YGa$_{3}$Al$_{2}$ [P$\bar{3}$m1, No. 164], (11$\bar{2}$0) surface plane, 4.5 Å film / r²SCAN+SOC (remark: doubtful: it includes the strain energy of another functional's geometry) / surface energy σ 0.95 J/m²
3R-tungsten disulfide, isolated sheet, 1 layer / r²SCAN+D3(BJ) / energy of cleavage 0.45 J/m²